Simulation summary

substitutional Al on Si sites at the Σ11 (113)[1-10] symmetric tilt grain boundary of fluorite-type CoSi2, one solute atom per 0.94 nm² by PBEsol (remark: not checked against measurements) → impurity segregation energy at the most favourable site with respect to a substitutional lattice site in bulk CoSi2 (negative = exothermic) -0.58 eV